First-principles data

When cleavage along a (0001) plane doped with Li at Co sites in cobalt metal in P6₃/mmc, #194 (4.78 Li per nm² or 1 per 4 primitive cells of the plane, neutral cell, cut between atomic planes 1.98 Å apart) is calculated with RPBE on rescaled PBEsol geometries (remark: the same calculation in PBEsol missed its lab check), the change in relaxed work of separation per Li atom (bulk-to-surface segregation energy, negative if embrittling) is -0.73 eV and the relative change in relaxed work of separation with respect to the pure crystal is -14.0 %.
When cleavage along a (111) plane doped with Li at Al sites in aluminium in Fm3̄m, #225 (3.63 Li per nm² or 1 per 4 primitive cells of the plane, neutral cell, cut between atomic planes 2.30 Å apart) is calculated with r²SCAN (remark: this method missed its lab check), the change in relaxed work of separation per Li atom (bulk-to-surface segregation energy, negative if embrittling) is -0.26 eV and the relative change in relaxed work of separation with respect to the pure crystal is -8.0 %.